Si migration along the Si⁰–Si³⁺–O path at the Si(110)/SiO2 interface under -3.0% strain (model G, entry 7, Si–Si distance 2.42 Å, Si–O–Si angle 128°)
functional: DFT-HSE06
formation energy relative to the atom in crystalline Si: 3.13 eV
energy change in the hop: 0.02 eV
migration barrier: 1.68 eV